Computed values

We ran SCAN on Ba2GaAl [R3m] (+1.5% biaxial strain in the (0001) plane) and found that its electronic DOS in a window of about ±0.2 eV centered on the Fermi energy is 0.499 states/eV per atom. We ran r2SCAN on RuO2 [P42/mnm] (biaxially strained by +3% in the (110) plane, cell otherwise fixed) and found that its electronic DOS in a window of about ±0.2 eV centered on the Fermi energy is 0.530 states/eV per atom, its intraband plasma frequency ωp (isotropic average) is 3.247 eV, its direction-averaged ρλ is 15.09 10⁻¹⁶ Ω m², its ΔE vs. the undeformed cell is 40.74 meV per atom and its mean in-plane stress σ∥ (positive = tensile) is 19.38 GPa. Experimentally, unstrained RuO2 (P42/mnm) has a plasma energy of 5.22 eV (Drude term of Drude-Lorentz fit, bulk). When NbZn2Al [P4/mmm] is calculated with r2SCAN+SOC, the electronic DOS in a window of about ±0.2 eV centered on the Fermi energy is 0.216 states/eV per atom and the avg. Fermi velocity vF is 7.101 10⁵ m/s. When MnRuAl [P4/nmm] (fixed MnFeAl cell) is calculated with r2SCAN, the electronic DOS in a window of about ±0.2 eV centered on the Fermi energy is 0.976 states/eV per atom. We ran r2SCAN on Hg2Pd3 [C2/m] (fixed Hg2Ag3 cell) and found that its electronic DOS in a window of about ±0.2 eV centered on the Fermi energy is 0.435 states/eV per atom. We ran HSE06 on VNb2 [I4/mmm] and found that its electronic DOS in a window of about ±0.2 eV centered on the Fermi energy is 1.255 states/eV per atom, its avg. Fermi velocity vF is 4.631 10⁵ m/s, its second-order elastic constant C11 is 267.0 GPa, its second-order elastic constant C12 is 135.8 GPa, its second-order elastic constant C13 is 149.0 GPa and its second-order elastic constant C33 is 247.4 GPa. We ran rev-vdW-DF2 on Y3AsS2 [P-3m1] (fixed Sc3AsS2 cell) and found that its electronic DOS in a window of about ±0.2 eV centered on the Fermi energy is 0.307 states/eV per atom. When RuNiCuAl3 [Amm2] is calculated with HSEsol, the electronic DOS in a window of about ±0.2 eV centered on the Fermi energy is 0.365 states/eV per atom.